Calculated properties

Cd$_2$Mg$_2$S$_3$Se in No. 65, +1% biaxial strain parallel to (010) / PET-OMAD-S (machine-learned potential) / volume: 20 Å³/atom
SnGe$_5$Si$_2$ in No. 156, under uniaxial strain of -0.5% in the [0001] direction / r²SCAN / density of states within about 0.2 eV of the Fermi level: 0.054 states/eV per atom / energy relative to the unstrained cell: 0.338 meV/atom / uniaxial stress, positive in tension: -0.781 GPa